DFT results

Al$_{8}$Rh$_{2}$NiCoIr$_{2}$ (space group Imm2, No. 44) was studied in optB88-vdW, where its density of states within about 0.4 eV of the Fermi energy equals 0.414 states/eV per atom.